[r2SCAN] triclinic Li₂Ba₃Cu₂MgGe₂SiS₁₂ (space group P1, triclinic): enthalpy of formation = -1.3 eV/atom
[HSE06] BaZnO2 (space group P3121): minimum vertical separation between the two lowest conduction bands near the CBM (HSE06, up to 5 eV) = 1.47 eV
[r2SCAN] tetragonal Ba₃Ge₄Te (space group I4/mcm, tetragonal): r2SCAN electronic dielectric constant = 9.88
[r2SCAN] monoclinic Co₃Ir₅ (space group C2/c, monoclinic), (201̄) face: r²SCAN adsorption energy of H = -0.60 eV, r²SCAN adsorption energy of S = -2.10 eV, difference in adsorption energies (H minus S) at the r²SCAN level = 1.50 eV
[r2SCAN+rVV10] tetragonal CdBeSe₂ (space group I4̄2d, tetragonal): cell volume per atom = 22 A^3/atom
[r2SCAN] pyrochlore Sm₂Zr₂O₇, (110) face: surface energy per unit area = 1.4 J/m2
[r2SCAN] rhombohedral W₄Al (space group R3̄m, rhombohedral): cell volume per atom = 16 A^3/atom
[a learned potential, on a structure that the potential relaxed and DFT didn't] Ta4BiTe2 (space group Cmcm): mean atomic volume of the structure optimised with a machine-learned potential and not with DFT = 24.46 A^3/atom, MLIP formation energy (MLIP-relaxed structure, no DFT relaxation) = -0.180 eV/atom, ΔE_MLIP vs. competing phases (MLIP-relaxed, not DFT-relaxed) = 64 meV/atom
[PBEsol] MnP-type NiSi, (111) face, spin polarization neglected: E_vac − EF = 4.8 eV; vs expt.: NiSi (Pnma): work function 4.82 eV
[r2SCAN, under hydrostatic pressure] tetragonal Li₁₁Mg₆Al₁₅As₄Se₈S₂₀ (space group P4̄2m, tetragonal): bulk modulus B under hydrostatic conditions = 51 GPa
[r2SCAN] triclinic Rb₃MnRh₂Sn₅O₁₆ (space group P1̄, triclinic) (remark: with most of the surface rearranged): ⟨γ⟩_Wulff = 0.59 J/m2, flatness of the crystal's equilibrium form = 2.51
[r2SCAN] cubic MgAlV₄O₈ (space group F4̄3m, cubic): calculated density = 4.44 g/cm^3, E_compound − E_competing phases = 16 meV/atom, cohesive energy Ec = 6.12 eV/atom, electronic DOS g(EF) = 0.44 per eV per atom